Rb₂Mg₂SbBi in P4mm, #99 | PBEsol+D3 | electron effective mass m*: 0.10 mₑ
Ge₂SiN₄ in P2₁/m, #11, +1.6% biaxial strain parallel to (001) | DFT (LDA) | electron effective mass m*: 0.35 mₑ
In₂GaP₃ in P3m1, #156, [0001] axis strained uniaxially by -0.75% | DFT (PBEsol) | electron effective mass m*: 0.07 mₑ
orthorhombic LaScO₃ in Pnma, #62 | DFT (PBEsol) | electron effective mass m*: 1.23 mₑ
cubic K₂SnCl₆ in Fm-3m, #225 | DFT (PBE) | electron effective mass m*: 0.52 mₑ
ordered W₀.₇₅Mo₀.₂₅Se₂ in P-6m2, #187, -0.5% biaxial strain parallel to (0001) | DFT (PBEsol) | electron effective mass m*: 0.45 mₑ
InCu₇O₄ in C2/m, #12, +1.2% biaxial strain parallel to (001) | optB88-vdW (remark: doubtful) | electron effective mass m*: 0.32 mₑ
ScAl₄BN₆ in P3m1, #156 | DFT (PBE) | electron effective mass m*: 0.76 mₑ
SnSi₁₃ in R3, #146 | DFT (LDA) | electron effective mass m*: 0.25 mₑ
InGa2Al3N6 in Cm, at 16 GPa | DFT (r2SCAN) | electron effective mass m*: 0.27 mₑ
ordered Sn₀.₂₅Si₀.₇₅O₂ in Fmm2, #42, 2 GPa | DFT (PBE) | electron effective mass m*: 0.88 mₑ
ordered W₀.₂₅Mo₀.₇₅Te₂ in Imm2, #44 | rev-vdW-DF2 (remark: doubtful) | electron effective mass m*: 0.48 mₑ
AgH₄InO₄ in P2/m, #10 | revPBE+D3(BJ) | electron effective mass m*: 0.37 mₑ
ordered WS₁.₂₅Se₀.₇₅ in Pm, #6, +1% biaxial strain parallel to (001) | r²SCAN+D3(BJ) | electron effective mass m*: 0.45 mₑ
TaNbO₅ in Pm, #6, +1% biaxial strain parallel to (001) | DFT (r2SCAN) (remark: doubtful) | electron effective mass m*: 0.47 mₑ
rutile SnO2 in P42/mnm | WC (remark: doubtful: the gap is so narrow that the bands may be inverted) | electron effective mass m*: 0.13 mₑ [measured: electron mass = 0.3 m_e (density-of-states)]